Calculated properties

When PtSr2H4 [I4/mmm] is calculated with Boltzmann transport at a constant relaxation time (r2SCAN's bands fitted to HSE06's, with spin-orbit coupling), the hole conductivity effective mass m*c (p = 10²⁰ cm⁻³, T = 600 K) is 0.54 mₑ, the Seebeck coefficient at 600 K and a hole concentration of 10²⁰ cm⁻³ in the constant relaxation time approximation is 184 μV/K, the n-type power factor anisotropy at 600 K (best-axis peak over worst-axis value at the same doping) is 135.4, the peak σS² along the most favourable axis relative to σS² along the least favourable axis at equal p-type doping (600 K) is 1000, the n-type Nv*K* at 600 K and a carrier density of 10²⁰ cm⁻³ is 12.5 and the complexity factor (p-type, 10²⁰ carriers/cm³, 600 K) is 2.2.